With SevenNet-0 (machine-learned potential), we obtain for isoferroplatinum (Pt3Fe) (remark: not the ground state) a shear modulus (Hill average) of 56.22 GPa, a Young's modulus (Hill average) of 157.4 GPa, an elastic constant C11 of 307.3 GPa, an elastic constant C12 of 239.9 GPa, an elastic constant C44 of 79.20 GPa and a Poisson's ratio (Hill average) of 0.400.